Simulation summary

the gas-phase addition OsO4 + N2H4 → OsO3(NH2NH)(OH) by ωB97X-D3(BJ) => ΔS‡ (298 K, 1 bar, singlet path, vs. separated reactants) -148.7 J/(mol K), ΔZPE‡ (singlet, relative to separated reactants) -5.0 kJ/mol
a-InGaO (In:Ga = 2:1), nearest metal to an H on metal at interstitial H (charge -1) by LAK ΔSCF on r²SCAN geometries (remark: not checked against measurements; a learned potential made the glass; some sites aren't minima in HSE06; some sites include a lasting rearrangement of the glass; most sites probably have a lower form) => Ga 2p binding energy shift scatter (1σ, 11 sites where the selected atom is Ga) 0.23 eV
missing As atom near the interface of Al2O3 on In0.5Ga0.5As(001) terminated by cations, 2.0 Å into the In0.5Ga0.5As from interface 1, the upper cation-terminated (001) face of In0.5Ga0.5As against Al2O3, at a site bonded to 2 Ga + 2 In, Fermi level at the VBM of In0.5Ga0.5As, against grey As by HISS (remark: one site in one model; includes a wider rearrangement of the stack; not converged with the cell's size; not checked against measurements) => defect formation energy in charge state -3 6.41 eV
the reaction Hf(NH2)CpCl* + H* → Hf(NH2)(Cp)* + HCl* on Hf/N-terminated HfN(100) by harmonic transition-state theory on RPBE//rev-vdW-DF2 (remark: freeing the products takes more than this barrier; probably too high; only an estimate, as no saddle converged; a reactant or product has no intact minimum) => log10 of the forward rate coefficient in s⁻¹ per surface site at 200 °C, for unit coverages of the reactants -16.0, log10 of the forward rate coefficient in s⁻¹ per surface site at 300 °C, for unit coverages of the reactants -10.7, log10 of the forward rate coefficient in s⁻¹ per surface site at 400 °C, for unit coverages of the reactants -7.0
cubic Au in Fm-3m, free-standing 0.71 nm thick (111) film, slab of 3 atomic layers, ordered H adlayer (6.8 atoms/nm²) on the top surface by PBEsol + non-self-consistent spin-orbit coupling on rescaled r²SCAN geometries => density of states at the Fermi energy per conductor atom 0.376 states/(eV atom)
reaction Al(dmap)(CH3)2* → Al(dmap)(CH3)* + CH3* on Al-terminated θ-CuAl2(001) precovered with 3.3 dmap per nm², 1.83 nm² cell, dmap: 1-dimethylamino-2-propoxide by RPBE//rev-vdW-DF2 (remark: this method puts whole depositions too far uphill) => Δ_rE for separately adsorbed species 1.04 eV
interstitial H in amorphous In-Si oxide (In:Si = 14:1), 152-atom sample no. 6 by r²SCAN + transition-state theory (remark: a learned potential made the glass; the activation energy is too high, to judge by measurements on In-Ga-Zn oxides) => Arrhenius E_a of defect diffusivity D, charge +1, 100–400 °C 1.34 eV, log10 of the pre-exponential factor of the diffusion coefficient in cm²/s, q = +1, from 100 to 400 °C -1.5
β-Ga2O3:V (C2/m, [V] = 6.3×10²⁰ cm⁻³, on 1.67% of Ga sites), ordered array of neutral impurities, 6 nearest-neighbor O, pure host's r2SCAN lattice, spin-orbit coupling neglected by DFT-r2SCAN (remark: not checked against measurements) => magnetic moment per dopant atom 2 Bohr magnetons, on-site magnetic moment of vanadium 1.85 Bohr magnetons, mag. moment on the atoms bonded to V -0.03 Bohr magnetons